Simulation summary

r2SCANh run on Hg3CdS2Te2 (Amm2, no. 38) finished: calculated direct gap E_g,dir = 0.307 eV
hybrid DFT (HSE06) run on SnCaF6 (Fm-3m, no. 225) finished: calculated direct gap E_g,dir = 8.088 eV
WC run on PbSiO4 (C222_1, no. 20) finished: calculated direct gap E_g,dir = 1.724 eV
HLE16 run on Sn3CdZnO8 (Cm, no. 8) finished: calculated direct gap E_g,dir = 2.599 eV